Computed values

When vacancy-assisted Zr migration in niobium mononitride (NbN) [P-6m2, no. 187] (on Nb's site, paired with a vacancy of Nb) is calculated with optB86b-vdW on r2SCAN geometries (remark: the same calculation in r2SCAN missed its lab check), the activation energy of diffusion at a fixed vacancy concentration is 2.74 eV.
When vacancy-assisted Sb migration in Al3Ni2 [P-3m1, no. 164] (starting from Sb on Ni's site and a vacancy of Ni, whose lowest pair has Sb moved to Al's site) is calculated with PBEsol on r2SCAN geometries (remark: the same calculation in r2SCAN missed its lab check; may not be converged with the cell's size; an upper bound), the activation energy of diffusion at a fixed vacancy concentration is 1.23 eV.
We ran PBEsol on r2SCAN geometries on vacancy-assisted Ir migration in hafnium diboride (HfB2) [P6/mmm, no. 191] (on Hf's site, paired with a vacancy of Hf) (remark: the same calculation in r2SCAN missed its lab check; may not be converged with the cell's size) and found that its activation energy of diffusion at a fixed vacancy concentration is 4.62 eV.